At the r²SCAN level, a (0001)-oriented surface of CaRh3B2 (P6/mmm) (CaB2-terminated, with 3 Rh beneath) shows a workfunction of 1.84 eV.
At the HSE level, the (001) surface of SbS2 (C2/m) (ending in S over Sb, from the bulk band edges) shows an E_vac − E_CBM of 3.71 eV.
According to r²SCAN+rVV10 with HSE06 band edges, the point defect F_S in KCuS (Pnma) (growth conditions giving the lowest defect formation energy) has a formation energy for EF in the middle of the band gap of 2.86 eV.
At the r²SCAN+rVV10 level, a small electron polaron in Hg2GeO4 (Fddd) (remark: no self-trapped carrier was found) shows a stabilisation energy of the self-trapped state of 0.00 eV.
At the r²SCAN+rVV10 level, a (211)-oriented surface of La4Sb3 (I-43d) (La-terminated, with La and Sb beneath and, on the other side, La-terminated, with Sb beneath) shows a γ_avg of 1.03 J m-2 and a mean direction-averaged surface stress (tensile positive) of 0.4 N/m.
According to r²SCAN with HSE06 band edges, Pr on La's site in La2Ag2O2TeSe (P4mm) (site 1b at 0.5 0.5 0.6, in the growth that favours it most) has a charge-state 0 formation energy (EF at the VB maximum) of 0.06 eV.
According to HSE, a statistically disordered mixed crystal of Ca0.35Ba0.65MoO4 (I4_1/a) has a computed band-gap energy (incl. SOC) of 5.30 eV and a computed bowing constant of the band gap of 0.19 eV.
At the r²SCAN level, a (110)-oriented surface of spinel MnSc2S4 (terminated by half a plane of S, with half a plane of Sc, half a plane of S and MnScS2 beneath) shows a position of filled surface states above the valence band edge of 0.59 eV and an isotropic surface stress f (tensile positive) of -0.2 N/m.
According to r²SCAN, a (001)-oriented surface of Ti4ZnGa3 (Fmmm) (terminated by half a plane of ZnGa, with 2 Ti beneath) has a surface energy of 2.03 J m-2.
At the r²SCAN with HSE06 band edges level, the point defect Si_Mg in orthorhombic magnesium silicon nitride (growth conditions giving the lowest defect formation energy) shows a charge-state -4 formation energy (EF at the VB maximum) of 25.15 eV.
According to r²SCAN with HSE06 band edges, Eu on Y's site in K-phase YSiO2N (C2/c) (site 4a at 0 0 0) (remark: By its imaginary polar vibration the perfect crystal would distort at 0 K, and these numbers are for the undistorted form) has an unpaired electron count at charge +1 of 5, an unpaired electron count at charge 0 of 6 and an unpaired electron count at charge -1 of 7.
At the r²SCAN+rVV10 with HSE06 band edges level, the point defect Se_i in ordered ZnTe0.5Se0.5 (P3m1) (growth conditions giving the lowest defect formation energy) (remark: further charges may be stable) shows a formation energy for EF in the middle of the band gap of 2.33 eV.
According to r²SCAN+U, a random alloy of LuNi0.25Rh0.75O3 (P21/c) has a mean absolute spin magnetic moment within Ni atomic spheres of 1.63 Bohr magnetons and a mean absolute spin magnetic moment within Rh atomic spheres of 0.15 Bohr magnetons.
According to HSE, the point defect Si_Zn in wurtzite-kesterite copper zinc silicon sulfide (remark: further charges may be stable) has a (2+/0) CTL above the VBM of 1.24 eV, a (2+/0) CTL below the CBM of 1.81 eV, a (0/2-) CTL above the VBM of 2.57 eV, a (0/2-) CTL below the CBM of 0.49 eV, a (2-/3-) CTL above the VBM of 2.80 eV and a (2-/3-) CTL below the CBM of 0.25 eV.
At the r²SCAN+rVV10 level, the Rb–Sn exchange defect in RbSn2Cl5 (I4/mcm) (charge: 0) shows a total energy change on exchanging the positions of two nearby atoms of 0.41 eV.
According to r²SCAN with HSE06 band edges, the point defect v_H in collinsite (Ca2Mg(PO4)2·2H2O) (atomic position 2i: 0.08, 0.17, 0.68) has an emission FWHM at 300 K for electron capture in charge state 0 of 0.97 eV.